Calculated properties

Formula & System & Functional & Remark & Post-adsorption work function φ [eV] \\
\hline
bare Co(0001) slab & adsorbed product of the step W(CO)5* → W(CO)4* + CO* (earlier: W(CO)6 dissociates at its bond to CO), adsorption density 1.19 nm⁻² & r2SCAN on r2SCAN+rVV10 geometries & the product may have lower forms & 5.84 \\
Ir(111)-(2×2) with 0.25 ML of O in fcc sites & reacted TiI4 (split into I3Ti (on Ir and O) and I (on Ir)), adsorption density 0.98 nm⁻² & r2SCAN on r2SCAN+rVV10 geometries & other products may be lower & 5.61 \\
bare Mo(110) & intact adsorbed SiH2(NHtBu)2, coverage 0.65 per nm² & r2SCAN on r2SCAN+rVV10 geometries & at best metastable, as a reacted form is lower & 3.42 \\
bare Cu(111) & intact adsorbed GeCl2, coverage 1.14 per nm² & r2SCAN on r2SCAN+rVV10 geometries & at best metastable, as a reacted form is lower & 4.82 \\